[r²SCAN] NiAsS (nickel sulfarsenide) in P2_13, #198, neutral vacant nickel site (VNi), 24-atom cell: avg. 1NN radial relaxation around the defect (+ outward, − inward) = 0.010 angstrom, maximum change in position of a host atom = 0.072 angstrom